First-principles data

Crystal, Space group, Case, Theory, Remark, Result, expt.
HfZrS4, -, atomically thin sheet, WC, -, hole mass (harmonic mean over directions) 0.249 m_e, -
TiO2, Fd-3m, -, PBE+U, doubtful, hole mass (harmonic mean over directions) 1.441 m_e, "TiO2 (anatase, I41/amd): hole mass = 0.8 m_e"
rocksalt MgS, Fm-3m, -1% (001) biaxial strain, LDA, -, "hole mass (harmonic mean over directions) 0.482 m_e; energy relative to the unstrained cell 2.056 meV/atom; mean in-plane stress, positive in tension -1.979 GPa", -
Sn3CdO4, C2/m, lattice fixed to that of Sn3GeO4, LDA, -, hole mass (harmonic mean over directions) 1.018 m_e, -
HfO2, P42/nmc, -3.6% (100) biaxial strain, GLLB-SC, doubtful, hole mass (harmonic mean over directions) 1.478 m_e, -
HfZrTiO6, P3m1, -, GGA-PBEsol, -, hole mass (harmonic mean over directions) 0.698 m_e, -
HgBeS2, P3m1, -, LDA, -, hole mass (harmonic mean over directions) 0.312 m_e, -
4H-ZnS, P63mc, -, LDA, -, hole mass (harmonic mean over directions) 0.399 m_e, ZnS (phase not stated): hole mass = 0.59 m_e
PbI2, -, atomically thin sheet, GGA-PBEsol, -, hole mass (harmonic mean over directions) 1.132 m_e; mean in-plane Young's modulus of the sheet 13.38 N/m, -
ScGaMgO4, R3m, -, GGA-PBEsol, -, hole mass (harmonic mean over directions) 1.450 m_e, -
RbBe2BO3F2, R32, -3% uniaxial strain parallel to [0001], mBJ, -, hole mass (harmonic mean over directions) 3.723 m_e, -
TaNbO5, P21/m, sheared by +2.25% between the [100] and [010] axes, GGA-PBEsol, -, hole mass (harmonic mean over directions) 2.280 m_e; energy relative to the unstrained cell 1.256 meV/atom; shear stress 1.296 GPa, -
CsKHfF6, P3m1, -, GGA-PBEsol, doubtful, hole mass (harmonic mean over directions) 8.761 m_e, -
Al4AsSb3, I-42m, "biaxially strained by +2.4% in the (001) plane, cell otherwise fixed", PBE+D3(BJ), -, hole mass (harmonic mean over directions) 0.158 m_e, -
GaAl3N4, P3m1, +1.5% (0001) biaxial strain, PW91, -, "hole mass (harmonic mean over directions) 0.604 m_e; energy relative to the unstrained cell 6.313 meV/atom; mean in-plane stress, positive in tension 5.987 GPa", -
Li5SbO5, C2/m, -, PBE+D3, doubtful, hole mass (harmonic mean over directions) 1.420 m_e, -
Cu2GaAlO4, P2/m, -, GGA-PBE, doubtful, hole mass (harmonic mean over directions) 1.125 m_e, -
WMoS2Se2, P-6m2, -0.5% uniaxial strain parallel to [1-100], PBE+D3(BJ), -, "hole mass (harmonic mean over directions) 0.760 m_e; energy relative to the unstrained cell 0.350 meV/atom; uniaxial stress, positive in tension -1.054 GPa", -
Ca2WMoO8, C2, -, GLLB-SC, -, hole mass (harmonic mean over directions) 4.493 m_e, -
Mo4Se7Te, Cm, -1% uniaxial strain along [001], r²SCAN+D3(BJ), -, "hole mass (harmonic mean over directions) 1.032 m_e; energy relative to the unstrained cell 1.166 meV/atom; uniaxial stress, positive in tension -1.690 GPa", -
Sn2SSe, Amm2, lattice fixed to that of Pb2SSe, rev-vdW-DF2, doubtful, hole mass (harmonic mean over directions) 0.234 m_e, -
orthorhombic Bi2Se3, Pnma, -, SCAN, doubtful, hole mass (harmonic mean over directions) 0.653 m_e, Bi2Se3 (R-3m): hole mass = 0.125 m_e
Ag3Bi2SbSe6, P-3m1, -, r²SCAN, doubtful: the gap is so narrow that the bands may be inverted, hole mass (harmonic mean over directions) 0.232 m_e, -
HfSi3O8, P2, -, LDA, doubtful, hole mass (harmonic mean over directions) 2.056 m_e, -